Computed values

## amorphous In2O3 with an amorphous HfO2 overlayer, Hf atom (bonded to 5 O at 2.00 to 2.13 Å and 1 F at 2.35 Å; bonded to the added F; 3.3 Å into the amorphous HfO2 from the interface) at an O vacancy with added F (charge +1; 2.3 Å into the amorphous HfO2 from the interface) in a stack
r2SCAN ΔSCF on HSE06 geometries results
remark: atoms' shifts narrowly missed their lab check; one small model of the interface; the frozen core made Hf's shifts 21% too large in test molecules
Hf 4f core-level shift relative to the same atom in the defect-free structure: 0.32 eV

## HfO2 on (001) silicon, Hf atom (bonded to 5 O at 2.01 to 2.17 Å and 1 Hf at 3.46 Å; 2.0 Å from the defect's centre; 6.7 Å into the amorphous HfO2 from the interface) at an O vacancy (charge 0; 6.6 Å into the amorphous HfO2 from the interface) in a stack
PBEsol ΔSCF on HSE06 geometries results
remark: atoms' shifts narrowly missed their lab check; one small model of the interface; a final state kept from drawing electrons into an empty level; without the defect, a final state kept from drawing electrons into an empty level; the frozen core made Hf's shifts 21% too large in test molecules
Hf 4f core-level shift relative to the same atom in the defect-free structure: -0.24 eV
Hf 4f chemical shift due to initial-state effects, relative to the same atom in the defect-free system: 0.03 eV
final-state relaxation contribution to the Hf 4f BE shift vs. the same atom with no defect: -0.27 eV

## amorphous HfO2 on amorphous SiO2, Hf atom (bonded to 5 O at 1.99 to 2.15 Å; 4.9 Å from the defect's centre; 0.8 Å into the amorphous HfO2 from the interface) at interstitial O (charge 0; 0.3 Å into the amorphous HfO2 from the interface) in a stack
HSE06 ΔSCF results
remark: atoms' shifts narrowly missed their lab check; one small model of the interface; a lower structure may be missing; the frozen core made Hf's shifts 21% too large in test molecules
Hf 4f BE shift (reference: mean peak position inside the amorphous HfO2, defect absent): 0.21 eV

## a-HfO2 on monolayer MoS2, Hf atom (bonded to 5 O at 1.97 to 2.25 Å and 1 F at 2.07 Å; bonded to the added F; 2.2 Å into the amorphous HfO2 from the interface) at an O vacancy with added F (charge +1; 1.0 Å into the amorphous HfO2 from the interface) in a stack
PBEsol ΔSCF on HSE06+D3(BJ) geometries results
remark: atoms' shifts narrowly missed their lab check; one small model of the interface; the frozen core made Hf's shifts 21% too large in test molecules
Hf 4f core-level shift relative to the same atom in the defect-free structure: 0.74 eV
Hf 4f chemical shift due to initial-state effects, relative to the same atom in the defect-free system: 0.67 eV
final-state relaxation contribution to the Hf 4f BE shift vs. the same atom with no defect: 0.07 eV

## hexagonal La2O3 (#164), (Ge_La–Hf_La) defect complex, charge +2, atom: Hf with 6 O at 2.09 to 2.17 Å, part of the defect
r2SCAN ΔSCF results
remark: such values missed their lab check, which had only other elements; the frozen core may make Hf's shifts 10 to 20% too large
Hf 4f BE shift referenced to the hafnium-on-lanthanum defect with charge +1: 0.14 eV
Hf 4f initial-state CLS vs. Hf_La (q = +1): 0.12 eV
core-hole screening contribution to the Hf 4f binding-energy shift with respect to substitutional Hf_La with charge +1: 0.02 eV